We ran rev-vdW-DF2 on the reaction CH3CHC(O)CHCCHC* → CH2CHC(O)CHCCHC* + H* on Ru(0001) (remark: not checked against measurements) and found that its Δ_rE for separately adsorbed species is -0.52 eV. We ran optB88-vdW//rev-vdW-DF2 on the reaction CH3CH2CH2* → CH3CH2CH* + H* on Mo(321) (remark: not checked against measurements) and found that its Δ_rE for separately adsorbed species is -0.04 eV.